First-principles data

When TiWPS [P6̄m2, No. 187] is calculated with LAK (remark: doubtful: it includes the strain energy of another functional's geometry), the formation energy is -0.5 eV per atom.
When LiBeP [P4/nmm, No. 129] (+1.5% equibiaxial strain in (001), other strain components zero) is calculated with LDA, the energy relative to the unstrained cell is 3.377 meV/atom and the mean in-plane stress, positive in tension is 2.815 GPa.